DFT results

[PBEsol ΔSCF on r2SCAN+rVV10 geometries] hydroxylated α-cristobalite SiO2(101) (single silanols, 4.9 OH/nm²), N atom (in a molecule with no bond to the surface; bonded to 2 H and Si; accepting an H bond from O, donating an H bond to O) of intact adsorbed SiMe3(NH2), adsorbed at a surface density of 0.61 × 10¹⁴ per cm² (remark: not checked against measurements): core-level N 1s binding-energy shift (relative to N bonded to 2 H and Si in gaseous SiMe3(NH2)) = 0.25 eV
[PBEsol ΔSCF on r2SCAN+rVV10 geometries] clean amorphous InGaZnO4 surface, N atom (in C2H6N; bonded to 2 C, and to Ga of the surface) of reacted ZrCp(NMe2)3 (split into C9H17N2Zr (on O and Zn) and C2H6N (on Ga)), adsorbed at a surface density of 0.86 × 10¹⁴ per cm² (remark: not checked against measurements; one small patch, and a learned potential made the glass; other products may be lower): N 1s core-level binding-energy shift relative to N bonded to 2 C and Zr in gaseous ZrCp(NMe2)3, averaged over 3 such atoms = 0.89 eV